When NiCo$_{2}$Fe$_{3}$ (P3m1) is calculated with MEAM (force field) (remark: not the ground state), the bulk modulus is 197 GPa.
When GaMo$_{2}$W (P4$_{2}$/mmc) is calculated with DFT-HSE06, the bulk modulus is 264 GPa.
We ran DFT-r2SCAN on Nb3Ni (Pm-3n) and found that its bulk modulus is 191 GPa.
When PdBaGe$_{2}$ (R$\bar{3}$m) is calculated with DFT-PBEsol, the bulk modulus is 69 GPa.
We ran rVV10 on In$_{2}$SiS$_{3}$ (P$\bar{1}$) and found that its bulk modulus is 20 GPa.
We ran PET-OMAD-S (machine-learned potential) on WGe$_{2}$ (tungsten digermanide) (P6$_{2}$22) and found that its bulk modulus is 188 GPa.
We ran DFT-PBEsol on Ni$_{9}$Pt$_{2}$Co (P$\bar{3}$m1) and found that its bulk modulus is 238 GPa.
We ran PET-OMat-S (machine-learned potential) on Zr3NiIrPdAl3 (P-6) and found that its bulk modulus is 138 GPa.